alpha-manganese molybdate was studied in r2SCAN0, where its E_f equals -2.17 eV per atom. When it is measured, the formation enthalpy is -284.8 kcal/mol (298 K, solution calorimetry).